1. indium gallium aluminum arsenide (In3GaAl2As6) (Cm), neutral aluminum antisite on the arsenic site (next to 1 Al and 3 In), supercell size: 36 atoms, reference: pure elements: DFT-HSE06 (remark: doubtful: it includes the strain energy of another functional's geometry) formation enthalpy 3.3 eV
2. palladium nickel phosphide (PdNi2P) (Cmcm), (001)-oriented surface, 9.7 Å thick film: HSE03 (remark: doubtful: it includes the strain energy of another functional's geometry) surface energy γ 1.9 J m⁻²
3. Na3InP2 (P21/c), Ge substituting for In (site 1 of 2), 1 in 8: DFT-r2SCAN a 9.388 Å, lattice parameter b 7.330 Å, c-axis lattice parameter 15.28 Å, mean distance between the dopant and its 4 nearest neighbours 2.494 Å, volume change per atom -0.297 %
4. uranium vanadium carbide (UVC2) (Pnma), (100)-oriented surface, 11.0 Å thick film: DFT-r2SCAN total magnetic moment per atom 0.4 μB per atom